| formula | symmetry | case | theory | remark | smallest-magnitude principal value of the ¹⁷O hyperfine tensor [MHz] | ¹⁷O principal hyperfine coupling constant (middle by magnitude) [MHz] | largest-magnitude principal value of the ¹⁷O hyperfine tensor [MHz] | A_iso^core(¹⁷O) [MHz] |
|---|---|---|---|---|---|---|---|---|
| HfSiO4 | I41/amd | P on Si's site, charge -2, spin 1/2, about C1 symmetry, nucleus: O with 1 P at 1.80 Å and 2 Hf at 2.03 to 2.08 Å, 1.8 Å from the atom with the most spin | DFT-HSE06 | this charge is never the stable one | -100 | -101 | -158 | 13.9 |
| monoclinic hafnium(IV) oxide | - | Hᵢ-Fᵢ complex, charge +1, spin 1/2, about C1 symmetry, nucleus: O with 3 Hf at 2.07 to 2.16 Å and 1 O at 2.23 Å, 2.23 Å from the atom with the most spin | DFT-HSE06 | - | -19.2 | -20.2 | -123 | 29.2 |
| monoclinic gallium sesquioxide | - | V_Ga-Ge_Ga complex, charge -1, spin 1/2, on the Ga site with 4 O at a mean 1.84 Å and the Ga site with 4 O at a mean 1.84 Å, about Cs symmetry, nucleus: O with 4 Ga at 1.87 to 2.12 Å, 2.56 Å from the atom with the most spin, mean of 2 alike | DFT-HSE06 | this charge is never the stable one | 0.37 | 0.60 | -22.0 | 5.93 |
| alpha-aluminum(III) oxide | - | point defect C_O, charge 0, spin 1, about C2 symmetry, nucleus: O with 4 Al at 1.86 to 1.98 Å, 2.74 Å from the atom with the most spin, mean of 2 alike | DFT-HSE06 | - | -8.78 | -8.91 | -18.4 | 2.23 |
| baddeleyite (zirconium(IV) oxide) | - | point defect Al_Zr, charge +1, spin 1, about C1 symmetry, nucleus: O with 3 Zr at 2.15 to 2.23 Å, 2.6 Å from the atom with the most spin | DFT-HSE06 | a lower, rearranged state exists | 34.8 | 35.4 | -145 | 51.6 |
| α-quartz silicon(IV) oxide | - | Cuᵢ-Al_Si complex, charge +1, spin 1/2, about C1 symmetry, nucleus: O with 2 Si at 1.63 to 1.64 Å, 2.62 Å from the atom with the most spin | DFT-HSE06 | - | -8.82 | -8.94 | -16.9 | 1.70 |
| InGaZnO4 | P2/m | Se on O's site, Ga and Zn ordered in rows, charge +1, spin 1/2, on the O site with 2 Ga and 2 Zn at a mean 2.03 Å, about Cs symmetry, nucleus: O with 2 Ga at 1.88 Å and 1 Zn at 2.03 Å, 2.92 Å from the atom with the most spin | DFT-HSE06 | this charge is never the stable one | -14.6 | -14.7 | -36.5 | 5.76 |
| HfZrO4 | Pc | interstitial N, polar orthorhombic phase, Hf and Zr in alternate (001) planes, charge 0, spin 1/2, about C1 symmetry, nucleus: O with 2 Zr at 2.01 to 2.22 Å and 1 Hf at 2.14 Å, 2.53 Å from the atom with the most spin | DFT-HSE06 | - | -4.93 | -5.17 | -19.7 | 3.73 |
| rutile SnO2 | P42/mnm | N on O's site next to interstitial H, charge +1, spin 1/2, about Cs symmetry, nucleus: O with 1 H at 0.98 Å and 3 Sn at 2.16 to 2.24 Å, 2.72 Å from the atom with the most spin | DFT-HSE06 | a lower, rearranged state exists | 4.60 | 5.54 | 5.95 | -0.51 |
| Si₂N₂O (disilicon dinitride oxide) | Cmc2₁ | V_O-V_O complex, charge +1, spin 1/2, about Cs symmetry, nucleus: O with 2 Si at 1.63 to 1.64 Å, 3.68 Å from the atom with the most spin, mean of 2 alike | DFT-HSE06 | this charge is never the stable one | -2.67 | -2.74 | -3.99 | 0.25 |
| diamond cubic elemental silicon | - | Oᵢ-Zn_Si complex, charge -1, spin 1/2, about Cs symmetry, nucleus: O with 2 Si at 1.63 Å, part of the defect, 1.63 Å from the atom with the most spin | DFT-HSE06 | - | -29.3 | -29.9 | -48.8 | 4.75 |
| β-trisilicon tetranitride | - | Oᵢ-O_N complex, charge 0, spin 1/2, on the N site with 3 Si at a mean 1.73 Å, about Cs symmetry, nucleus: O with 2 Si at 1.65 Å, part of the defect, 4.56 Å from the atom with the most spin | DFT-HSE06 | - | 0.06 | 0.12 | -0.27 | 0.02 |
| bixbyite diindium trioxide | Ia-3 | V_In-F_O complex, charge -1, spin 1/2, on the In site with 6 O at a mean 2.19 Å, about C1 symmetry, nucleus: O with 3 In at 2.17 to 2.28 Å, with the most spin | DFT-HSE06 | this charge is never the stable one | 79.8 | 80.2 | -315 | 114 |
| wurtzite zinc monoxide | - | V_Zn-Sn_Zn complex, charge +1, spin 1/2, about C1 symmetry, nucleus: O with 4 Zn at 1.96 to 1.99 Å, 3.0 Å from the atom with the most spin | DFT-HSE06 | - | 1.50 | 1.57 | -17.1 | 5.19 |